{"compound": "reaction Rh(C2H4)2(Cp)* → Rh(C2H4)2* + (Cp)* on Rh(111) precovered with 12.7 H per nm²", "system": "supercell area of 1.57 nm²", "method": "harmonic transition-state theory on r2SCAN+rVV10//rev-vdW-DF2", "remark": "the same calculation in rev-vdW-DF2 missed its lab check on clean surfaces' barriers; DFT didn't follow the whole path; the saddle is mainly another motion than the bond's breaking; the slab's lower magnetic state isn't used; may be too fast, as any rise to the separated fragments isn't counted", "log10 of the forward rate constant in s⁻¹ (200 °C)": 8.3, "log10 of the forward rate constant in s⁻¹ (300 °C)": 9.0, "log10 of the forward rate constant in s⁻¹ (400 °C)": 9.5}
{"compound": "the reaction Mo(OH)Cl4* + H* → MoCl4* + H2O* on Si-terminated tetragonal MoSi2(112)", "method": "harmonic transition-state theory on optB88-vdW//rev-vdW-DF2", "remark": "the same calculation in rev-vdW-DF2 missed its lab check on barriers; the surface itself rearranges; the saddle is only one stage's, and another may be higher; DFT didn't follow the whole path", "log10 of the forward rate constant in s⁻¹ (200 °C, per site at unit coverages)": -3.7, "log10 of the forward rate constant in s⁻¹ (300 °C, per site at unit coverages)": -0.8, "log10 of the forward rate constant in s⁻¹ (400 °C, per site at unit coverages)": 1.3, "log10 of the backward rate constant in s⁻¹ (300 °C, per site at unit coverages)": 8.6}